Calculated properties

compound; system; theory; remark; minimum bond distance r_min(Si–Co) [Å]; maximum Si–Co bond length [Å]; Si-Si bond length (min) [Å]; longest Si–Si bond length [Å]; distance from surface Si to the bonded I atom of the adsorbate [Å]
Si-terminated bare CoSi2(111) surface (outermost trilayer Si-Co-Si); "surface Si atom (bonded to 3 Co and 3 Si, and to I of the adsorbate; 0.1 Å below the adsorbate-free surface's top heavy atom; one of 2 alike) beside reacted SiI4 (split into I2Si (on Co and Si) and 2 × I (on Co and Si)), surface coverage 0.91 nm⁻²"; r²SCAN+rVV10; other products may be lower; 2.19; 2.30; 2.56; 2.59; 2.63